DFT results

r²SCAN gives half-Heusler BiPdLa(2 1 0) a surface energy γ of 0.96 J m⁻². r²SCAN predicts that Ga<sub>8</sub>Cu<sub>2</sub>Ca(1 1 4) (space group I4/mmm, #139) has a surface energy γ of 0.91 J m⁻². r²SCAN gives ordered Ga<sub>0.25</sub>Al<sub>0.75</sub>N(1 1 0) (space group Pmn2<sub>1</sub>, #31) a surface energy γ of 2.34 J m⁻². GGA-PBEsol gives BeIrB<sub>3</sub>(1 2 0) (space group Pmn2<sub>1</sub>, #31) a surface energy γ of 2.39 J m⁻². r²SCAN gives Ce<sub>3</sub>La<sub>7</sub>Ca<sub>3</sub>N<sub>13</sub>(31-42) (space group R3, #146) a surface energy γ of 0.74 J m⁻². r²SCAN predicts that the (10-17) surface of Rh3SbS6 (space group R3) has a surface energy γ of 0.60 J m⁻². r²SCAN gives modified-fluorite ruthenium dioxide(2 1 1) a surface energy γ of 1.74 J m⁻². r²SCAN predicts that BeSiB<sub>2</sub>P<sub>4</sub>(1 1 0) (space group I-4, #82) (remark: may be polar) has a surface energy γ of 1.52 J m⁻².